Calculated properties

With WC, we obtain for In5Br4I [C2/m] (+3.6% shear strain between [001] and [010]) (remark: doubtful) a CBM effective mass of 0.23 m_e.